{"formula": "SnGeO4", "sg": "Cmmm", "case": "(010) surface, 13.3 Å film", "xc": "vdW-DF2", "remark": "doubtful: it includes the strain energy of another functional's geometry", "surface energy [J/m2]": 0.92}
{"formula": "iridium nickel silicide (Ir₂NiSi₆)", "sg": "I4/mmm, No. 139", "case": "(100) surface plane, 5.9 Å thin film", "xc": "PET-OMat-S (machine-learned potential)", "surface energy [J/m2]": 1.29}
{"formula": "Al₂As₃Ga₃P₂", "sg": "Imm2, No. 44", "case": "(100) surface plane, 6.0 Å thin film", "xc": "PET-OMat-S (machine-learned potential)", "surface energy [J/m2]": 0.72}
{"formula": "WZ AlAs", "case": "(112̄0) surface plane, 4.0 Å thin film", "xc": "DFT-r2SCAN", "remark": "doubtful: it includes the strain energy of another functional's geometry", "surface energy [J/m2]": 0.66}
{"formula": "hcp Zn", "case": "(101̄0) surface plane, 11.3 Å thin film", "xc": "DFT-PBEsol", "surface energy [J/m2]": 0.84, "measured": "Zn (P63/mmc): mean surface energy 0.83 J/m² (solid at melting point)"}
{"formula": "alpha-cristobalite O₂Si", "sg": "P4₁2₁2, No. 92", "case": "(100) surface plane, 5.1 Å thin film", "xc": "PBE+D3(BJ)", "surface energy [J/m2]": 1.04, "measured": "O2Si (amorphous): mean surface energy 0.27 J/m² (surface enthalpy)"}
{"formula": "β-HNi", "case": "(110) surface plane, 9.1 Å thin film", "xc": "DFT-PBEsol", "surface energy [J/m2]": 1.99}
{"formula": "Sn3STe2", "sg": "P-3m1", "case": "(10-10) surface, 3.7 Å film", "xc": "DFT-PBEsol", "surface energy [J/m2]": 0.54}
{"formula": "Al₄O₈Si", "sg": "C2/m, No. 12", "case": "(001) surface plane, 7.4 Å thin film", "xc": "DFT-PBE", "surface energy [J/m2]": 1.49}
{"formula": "CHfNW", "sg": "P3m1, No. 156", "case": "(112̄0) surface plane, 5.9 Å thin film", "xc": "PET-OMAD-S (machine-learned potential)", "surface energy [J/m2]": 2.86}
{"formula": "hcp Pd", "case": "(0001) surface plane, 4.6 Å thin film", "xc": "MEAM (force field)", "surface energy [J/m2]": 1.38, "measured": "Pd (fcc, Fm-3m): mean surface energy 2.1 J/m²"}
{"formula": "wurtzite ClCu", "case": "(112̄0) surface plane, 5.6 Å thin film", "xc": "PBE+D3(BJ)", "remark": "doubtful: it includes the strain energy of another functional's geometry", "surface energy [J/m2]": 0.14}